Calculations on a surface F atom (bonded to Hf; accepting an H bond from O; 1.6 Å below the adsorbate-free surface's top heavy atom) beside intact adsorbed H2O on a-HfO₂ with F coverage of 6.7 nm⁻² (surface concentration Γ = 0.84 nm⁻²) with r2SCAN+rVV10 (remark: one small patch, and a learned potential made the glass; the surface is metastable, as it has a lower form; a bond of the surface opens) yield a bonded F–Hf distance of 1.99 Å and an accepted H-bond length (H···acceptor, O donor) of 1.61 Å.

Calculations on gaseous MnC8H28N2Si4 in the saturated vapor over solid Mn2(C4H14NSi2)4 (C4H14NSi2 has SMILES C[SiH](C)[N-][SiH](C)C) (crystalline molecular solid, P-1 symmetry, primitive-cell Z = 1) with r2SCAN-D4//rev-vdW-DF2 (remark: the same calculation in rev-vdW-DF2 missed its lab check on differences between like compounds; melting and decomposition are ignored; this method overstates metal-organics' vapor pressures, on average over tenfold; the crystal's bond lengths may be wrong, to judge by measurements; a very soft mode may overstate the entropy and pressure) yield an equilibrium mole fraction at the temperature corresponding to a vapor pressure of 1 mmHg of 0.014.

Calculations on the reaction Rh(CH2CHCH2)3* → Rh(CH2CHCH2)2(CH2CHCH)* + H* on Rh(111) precovered with 5.1 H per nm² (1.57 nm² cell) with RPBE//rev-vdW-DF2 (remark: the barrier may be far too high, as the path may not begin at the reactant's lowest pose; the barrier may be too low, as DFT didn't follow the whole path; any barrier to entering the layer is left out) yield an E_TS − E(gas-phase reactant) of 0.92 eV.

Calculations on the etch step (*C)2(*CH)CH + F2(g) → (*C)2CHF + *CHF (F2 breaking the C-C dimer bond) on dimerized diamond(100)-(2×1) surface with a full monolayer of H, one per dimer atom (cell area 1.01 nm²) with HSE06-D3(BJ)//r2SCAN+rVV10 (remark: not checked against measurements) yield a ΔE_rxn (separated reactants → product) of -2.24 eV and a best-site reaction energy, ΔE_r, with the separated reactants as the zero of energy of -2.74 eV.

Calculations on an Al dopant on a Si site adjacent to an Al dopant on a Si site in 4H-SiC (global-minimum configuration found for each charge state) with HSE06 (remark: the pair may not be bound; not checked against measurements) yield a relaxation volume in charge state -2 with the Fermi level at the valence band maximum of 7.8 Å3, a relaxation volume of the defect with charge -2, electron chemical potential at the CBM of 7.0 Å3, a rate of change of the formation energy with equibiaxial tensile strain in (001), charge -2, Fermi level at the top of the valence band of -149 meV/%, a minimum ∂E_form/∂ε over orientations, uniaxial tension along [100] with lateral relaxation, charge state -2, Fermi level at E_v of -60 meV/% and a maximum strain derivative of the defect formation energy over orientations, uniaxial tension along [100], charge state -2, Fermi level at the VBM of -57 meV/%.

With transition-state theory on RPBE//r2SCAN+rVV10, we obtain for the etch step *MoF5 + *F → MoF6(g) (the Mo is an adatom, and takes F from the terrace) on Mo(110) with 8.0×10¹⁴ F/cm² on its terrace (cell area 1.12 nm²) (remark: not checked against measurements; a higher saddle may lie on the way; a lower path may exist; the products lie above the transition state; the saddle may be that of another motion) a log10(k/s⁻¹) for barrier crossing at 25 °C of -12.0, a log10(k/s⁻¹) for barrier crossing at 250 °C of -1.7 and a log10(k/s⁻¹) for barrier crossing at 600 °C of 3.8.

Calculations on a C atom (in C2H5Zn; bonded to 3 H and C) of the adsorbed product of the step O-H* + ZnEt2 → O-ZnEt* + C2H6 on hydroxylated bixbyite Y2O3(111), with 3.1 bridging OH per nm² (coverage 0.52 per nm²) with r2SCAN ΔSCF on r2SCAN+rVV10 geometries (remark: not checked against measurements; the product may have lower forms) yield a C 1s core-level shift (CLS) relative to C bonded to 3 H and C in gas-phase ZnEt2 of -1.43 eV, an initial-state part of the C 1s shift (relative to C bonded to 3 H and C in gaseous ZnEt2) of -0.49 eV and a final-state effect on the C 1s BE shift relative to C bonded to 3 H and C in gaseous ZnEt2 of -0.94 eV.

With ωB97M-V with measured sublimation enthalpies, we obtain for the reaction Ni(CH2CHCH2)Cp(g) + 1/3 HCHO(g) → Ni(s) + 5/3 CpH(g) + 1/3 H2O(g) (remark: this method missed its lab check) a heat of reaction at 298 K (ΔH) of -1.27 eV.

With r2SCAN with a full core hole, we obtain for the mean spectrum of 8 random O atoms in amorphous In-Ga-Zn-O (In:Ga:Zn = 10:1:1) (defect-free, melt-quenched sample 5, broadened by 1 eV, energy scale aligned to the experimental peak of ZnO) (remark: not checked against measurements; a learned potential made the glass) an O K-edge XAS peak cross-section (1st of 2 peaks) of 1.06 Mb and a σ_peak (O K-edge, 2nd of 2 peaks) of 0.70 Mb.

Calculations on the gas-phase protolysis Rh(MeCp)(chd) + HBr → Rh(chd)Br + MeCpH (MeCpH: 1-methylcyclopentadiene, chd: 1,3-cyclohexadiene) with transition-state theory with Eckart tunneling on PBE0-D3(BJ)//ωB97X-D3(BJ) (remark: the same calculation in ωB97M-V missed its lab check on rates; a lower saddle may exist) yield a log₁₀[k_∞(100 °C)/(cm³ molec⁻¹ s⁻¹)] of -21.3, a log₁₀[k_∞(200 °C)/(cm³ molec⁻¹ s⁻¹)] of -19.7, a log₁₀[k_∞(300 °C)/(cm³ molec⁻¹ s⁻¹)] of -18.7 and a log₁₀[k_∞(400 °C)/(cm³ molec⁻¹ s⁻¹)] of -17.9.

With r2SCAN molecular dynamics, we obtain for one impact of a neutral 25 eV Ar atom on α-quartz SiO₂(0001) with 9.7 geminal silanols per nm² after substituting Cl for 6.3 OH per nm² (normal incidence, impact parameter 1.52 Å to Cl (0.7 Å above the top) and 1.33 Å to O (2.2 Å below the top), slab at 0 K) (remark: one trajectory, not a mean) a maximum depth d_max of Ar below the topmost host atom (negative above it) of 2.46 Å, a closest approach d_min of the incident particle to any Cl atom of 1.94 Å, a closest approach d_min of the incident particle to any O atom of 1.80 Å, a closest approach d_min of the incident particle to any Si atom of 2.26 Å, a largest recoil energy imparted to any one silicon atom of the target of 1.20 eV and a largest recoil energy imparted to any one oxygen atom of the target of 6.29 eV.

With ωB97M-V//ωB97X-D3(BJ), we obtain for the gas-phase dissociation NbF4(NEtMe)⁻ → NbF3(NEtMe)⁻ + F (remark: not checked against measurements) a reaction energy for dissociation at 0 K of 6.01 eV.

Calculations on an O atom (neighbours Ga at 1.84 Å (which has 4 O), Ga at 1.93 Å (5 O), Zn at 2.12 Å (3 O), Zn at 2.23 Å (4 O); 2.57 Å from the defect) at interstitial H (charge -1; as H on metal; nearest metals Zn at 1.7 Å, Zn at 1.7 Å, Zn at 2.8 Å, Zn at 3.1 Å and Ga at 3.2 Å) in amorphous Ga-Zn oxide (Ga:Zn = 1:1) with r2SCAN (remark: not checked against measurements; a learned potential made the glass; usually not the lowest form at this charge; without the cell's charged background, about 0.2 eV higher per unit of positive charge; with the core hole its sign may differ) yield an initial-state contribution to the O 1s binding energy shift from the average over O atoms in the defect-free film of -0.31 eV and an O 1s binding energy shift in the initial-state approximation, relative to the same atom without the defect of -0.78 eV.

Calculations on an O atom (bonded to 3 Co of the surface; one of 2 alike) of the adsorbed product of the step O2 → O* + O* (O2 dissociates at its O-O bond) on pristine Co(0001) (surface concentration Γ = 1.19 nm⁻²) with r2SCAN+rVV10 (remark: the product may have lower forms) yield a shortest adsorbate–surface O–Co distance of 1.83 Å, a largest O(adsorbate)–Co(surface) bond distance of 1.92 Å and a vertical distance above the highest heavy atom of the adsorbate-free surface of 1.2 Å.

With r2SCAN+rVV10, we obtain for the band of the scissor of BH2 bonded to two Ge (one mode per cell) at the reacting site after the step B2H6(g) → BH3* + BH3(g) (at two bonded surface atoms (bare Ge and bare Ge)) on Si(110) with adsorbed H covering the rest of the surface (simulation cell of 1.3 nm²) (remark: the product may have lower forms) a ν̃_harm of 1067 cm⁻¹ and a vibrational wavenumber in the harmonic approximation with hydrogen exchanged for deuterium of 793 cm⁻¹.

With r2SCAN+rVV10, we obtain for Cr(CO)₆/m-ZrO₂(-111) (clean surface) (undissociated, 0.75 molecules/nm²) a surface distortion energy of 1.62 eV, an energy cost of distorting the adsorbate from its free geometry to its adsorbed geometry of 2.24 eV, an interaction energy between the deformed adsorbate and the deformed surface of -5.34 eV and a nonlocal dispersion contribution to the adsorption energy of -0.62 eV.

Calculations on polar o-ZrO₂ co-doped with cation-site V (6.25%) and anion-site N (3.12%) (0 GPa, Zr₃₀V₂O₆₂N₂ quasirandom supercell, single configuration) with r2SCAN (remark: not checked against measurements) yield a mean electronic dielectric constant of 5.20.

With r2SCAN, we obtain for InAlP2 (P-4m2) with Si on 1.56% of the P sites (3.4×10²⁰ cm⁻³) (ordered alloy, periodic array of neutral dopants, at the undoped r2SCAN lattice, no spin-orbit coupling) (remark: not checked against measurements) a shift due to doping of the lowest-energy minority-spin level arising from the splitting of the valence band maximum (VBM) of -0.089 eV, a spectral weight of the lowest-lying minority-spin level derived from the valence-band edge of 35 %, a change in energy with doping of the next-to-lowest level split from the top of the valence band, for minority spin of 0.080 eV, a spectral weight of the second-lowest VBM-derived level (minority spin) of 43 %, a doping-induced energy shift of the third-lowest VBM-derived level, minority spin of 0.463 eV and a spectral weight of the third-lowest split valence-band-edge level in the minority-spin channel of 14 %.

With r2SCAN, we obtain for the V_Hf–Cl complex in hexagonal HfB₂ (space group P6/mmm) (Cl coordinated by 4 B and 2 Hf) (remark: not checked against measurements) a binding energy E_b between the vacancy and the Cl interstitial (zero-point vibrations omitted, positive if binding is favourable) of 7.57 eV and an E_bind(Cl_i–vacancy) incl. ZPE (attraction positive) of 7.62 eV.

Calculations on the surface reaction Pt(CH₂CHCH₂)₂* → Pt(CH₂CHCH₂)(CH₂CHCH)* + H* over PtSi(011), Si-terminated, axes b < a < c, with a preadsorbed Si density of 15.8 per nm² (A = 1.58 nm²) with optB88-vdW//rev-vdW-DF2 (remark: the same calculation in rev-vdW-DF2 missed its lab check on clean surfaces' barriers; the surface itself rearranges; the layer rearranges into a higher form than its reference, and a lower one may exist; the search may have missed a lower arrangement of the layer; it binds differently on the clean surface) yield a change in transition-state energy from the clean surface, with both energies relative to the gas of 1.10 eV.

With HSE06, we obtain for Cd on Ga's site next to Mg on Ga's site in wurtzite GaN (space group P63mc) (charge 0, spin 1, about Cs symmetry, nucleus: N with 3 Ga at 1.95 to 1.96 Å and 1 Cd at 2.21 Å, 3.61 Å from the atom with the most spin) an isotropic part of the nitrogen-14 hyperfine tensor of 8.18 MHz, a nitrogen-14 anisotropic hyperfine parameter (A∥ − a)/2 of 11.4 MHz, a quadrupolar coupling constant C_Q for nitrogen-14 of 3.26 MHz, an EFG asymmetry (V_xx − V_yy)/V_zz of 0.10, a net spin within the atom's Voronoi cell of 0.481 electrons and a PAW-sphere s spin population of the atom of 0.012 electrons.

With r2SCAN, we obtain for C dangling-bond defect with three C back-bonds near the SiO₂/diamond(111) interface (0.9 Å into the diamond from interface 1) (remark: one site in one model; the same calculation in HSE06 failed its lab check on Si and SiC) a transition level above valence band of diamond (0/-1) of 2.65 eV.

With r2SCAN+rVV10//rev-vdW-DF2, we obtain for the reaction Co(acac)3* → Co(CH3C(O)CHC(CH2)O)(acac)2* + H* on Si-terminated CoSi2(111) precovered with 4.0 CH3 per nm² (1.49 nm² cell, acac: acetylacetonate) (remark: the same calculation in rev-vdW-DF2 missed its lab check on clean surfaces' barriers; it binds differently on the clean surface) a change in transition-state energy from the clean surface, with both energies relative to the gas of 0.60 eV.

Calculations on SiHI₂ adsorbed on the Si-terminated (111) face of C54-type TiSi₂ after preadsorption of 8.8 Br atoms per nm² (A = 1.36 nm²) with r2SCAN+rVV10//rev-vdW-DF2 (remark: the same calculation in rev-vdW-DF2 missed its lab check on clean surfaces; the surface itself rearranges; the layer rearranges into a lower form than its reference; an adsorbed state may be short-lived; the layer has a lower arrangement that the search missed; the search may have missed a lower arrangement of the layer; may include a further rebuilding of the surface; the layer is metastable) yield a formation energy E_f with respect to gaseous HI, SiH₄ and H₂ of -0.53 eV and a ΔE_ads relative to the clean surface (positive = weaker adsorption) of 1.92 eV.

Calculations on a Pbcn SnO₂ (001) slab model (α-PbO₂ prototype, 6 cation layers, no substrate) (Miller indices referred to a 4.7 × 5.7 × 5.2 Å cell, 2×1 surface cell, 3 HF adsorbed per 54 Å² cell on each surface) with PBEsol on r2SCAN+rVV10 geometries (remark: not checked against measurements; sensitive to the arrangement of H) yield a magnitude of the vacuum potential step across the slab of 0.00 eV.

Calculations on an O atom (bonded to 2 In and 1 Ga; 3.19 Å from the defect) at an O vacancy holding two H (charge 0; as two H on metals; the missing O was bonded to 2 In and 2 Ga; nearest metals Ga at 1.8 Å, In at 2.3 Å, Ga at 2.5 Å, In at 2.6 Å and Ga at 3.5 Å) in amorphous oxide of In and Ga in the atomic ratio 3:1 with r2SCAN (remark: such values missed their lab check; a learned potential made the glass) yield a nuclear quadrupole coupling constant C_Q of ¹⁷O of 6.50 MHz and an electric-field-gradient (EFG) asymmetry η of 0.47.

Calculations on solid Lu(bipy)(C6H9O2)3 (C6H9O2 has SMILES CCC(=O)C=C(C)[O-]) (molecular solid in P21/c, primitive cell of 4 formula units, assumed to pack like the corresponding erbium compound) with r2SCAN+rVV10//rev-vdW-DF2 (remark: the same calculation in rev-vdW-DF2 missed its lab check on differences between like compounds) yield a static sublimation energy without vibrational contributions of 222.2 kJ mol⁻¹ and an enthalpy of sublimation at 298 K, estimated as the static sublimation energy minus 2RT of 217.2 kJ mol⁻¹.

With HSE06 on r2SCAN geometries, we obtain for an O atom (bonded to 3 Ga; 2.44 Å from the defect) at an O vacancy with two H 3.5 and 4.1 Å away (charge 0; as two H on metals; the missing O was bonded to 1 In and 2 Ga; the metals nearest to the vacant site are Ga at 2.0 Å, In at 2.0 Å, Ga at 2.3 Å, In at 3.0 Å and In at 3.5 Å) in amorphous oxide of In and Ga in the atomic ratio 1:2 (remark: such values missed their lab check; a learned potential made the glass) a nuclear quadrupole coupling constant C_Q of ¹⁷O of 4.09 MHz.

With a collision-limit estimate on CCSD(T)//PBE0-D3(BJ), we obtain for the gas-phase reaction Cu(nacnac)(PH3) → Cu(nacnac) + PH3 (nacnac: N,N'-dimethyl-2,4-pentanediiminato) (remark: not checked against measurements) a log₁₀ of the upper-bound high-pressure-limit rate coefficient in s⁻¹ at 200 °C of 6.3, a log₁₀ of the upper-bound high-pressure-limit rate coefficient in s⁻¹ at 300 °C of 8.3 and a log₁₀ of the upper-bound high-pressure-limit rate coefficient in s⁻¹ at 400 °C of 9.6.

Calculations on the reaction cod* → cyclo[CH2CH2CHCHCH2CHCHCH]* + H* on Al/Cu-terminated η2-CuAl(001) (axes b < c < a) (cod: 1,5-cyclooctadiene) with RPBE//rev-vdW-DF2 yield an activation barrier relative to the adsorbed reactant of 1.26 eV and an E_TS − E(gas-phase reactant) of 0.99 eV.

Calculations on a Zn atom (bonded to 5 O; 3.65 Å from the defect) at an O vacancy (charge +2; the missing O was bonded to 1 In and 2 Ga; nearest metals Ga at 2.4 Å, In at 2.5 Å, Ga at 2.5 Å, Zn at 2.9 Å and Zn at 3.3 Å) in amorphous In-Ga-Zn-O (In:Ga:Zn = 1:3:2) with HSE06 on r2SCAN geometries (remark: such values missed their lab check; a learned potential made the glass) yield a ⁶⁷Zn quadrupolar coupling constant C_Q of 14.2 MHz.

Calculations on the etch step COF2(g) → COF (on 1 N) + F (on 1 Si) (COF2 breaking its C-F bond) on uncovered (10-10) surface of beta-phase Si₃N₄ (in-plane cell area of 1.32 nm²) with transition-state theory on rev-vdW-DF2//r2SCAN+rVV10 (remark: not checked against measurements; a higher saddle may lie on the way; a lower path may exist) yield a log10 of the reaction rate per free site in s⁻¹ from the gas phase at 1 Torr and 250 °C of 2.6, a log10 of the reaction rate per free site in s⁻¹ from the gas phase at 1 Torr and 600 °C of 2.2, a log10 k (k in s⁻¹, reaction from the adsorbed state, 25 °C) of 2.5, a log10 k (k in s⁻¹, reaction from the adsorbed state, 250 °C) of 6.9 and a log10 k (k in s⁻¹, reaction from the adsorbed state, 600 °C) of 9.2.